Calculations on Ti8Sn2Bi (C2/m) with DFT (r2SCAN) yield an orbital-resolved DOS at E_F for Ti 3d (eV⁻¹ per Ti atom) of 0.83, an orbital-resolved DOS at E_F for Sn 5s (eV⁻¹ per Sn atom) of 0.008, an orbital-resolved DOS at E_F for Sn 5p (eV⁻¹ per Sn atom) of 0.14, an orbital-resolved DOS at E_F for Bi 6s (eV⁻¹ per Bi atom) of 0.009 and an orbital-resolved DOS at E_F for Bi 6p (eV⁻¹ per Bi atom) of 0.055.

Calculations on K2CuSbCl6 (P1) with r²SCAN+rVV10 yield an average net Bader charge per K atom of 0.87 e, an average net Bader charge per Cu atom of 0.67 e, an average net Bader charge per Sb atom of 1.65 e and an average net Bader charge per Cl atom of -0.68 e.

Calculations on Rb2TeBr4F2 (C2/m) with hybrid DFT (HSE06) yield a calculated band-gap energy of 2.9 eV.

With GW (G₀W₀@r²SCAN), we obtain for palmierite-type Ba3Nb2O8 (R-3m) a calculated minimum direct band gap of 6.80 eV, a renormalisation factor Z at the valence-band maximum of 0.76, a quasiparticle weight at the conduction band minimum of 0.85, a calculated energy gap including spin-orbit interaction of 6.71 eV and a calculated smallest direct gap including spin–orbit coupling (SOC) of 6.80 eV.

With r²SCAN+rVV10, we obtain for Bi2OSe2 (P4/nmm) a modulus of elasticity in shear of 24.7 GPa, an E-modulus of 65.8 GPa, a Poisson's ratio of 0.33, a ρ_calc of 8.24 g cm⁻³, a bulk modulus under hydrostatic loading of 60.9 GPa and an A_U of 4.0.

Calculations on HfNbTe4 (C2/m) with r²SCAN+rVV10 yield an average net Bader charge per Hf atom of 1.72 e, an average net Bader charge per Nb atom of 1.28 e and an average net Bader charge per Te atom of -0.75 e.

Calculations on Ca2CeZrP4 (P2/m) with hybrid DFT (HSE06) yield a calculated band-gap energy of 0.4 eV.

Calculations on GaSeCl (Pnnm) with r²SCAN+rVV10 shifted to the HSE06 gap yield a direct absorption edge (α = 1 μm⁻¹) of 3.75 eV, a calculated onset energy in excess of the band gap E_g of 0.03 eV, a direct absorption edge (α = 10 μm⁻¹) of 4.26 eV, a direct-transition absorption coefficient α(589 nm) of 0.00 per μm and an ideal solar cell efficiency for a 0.5 μm thick absorber with direct absorption only of 0.4 %.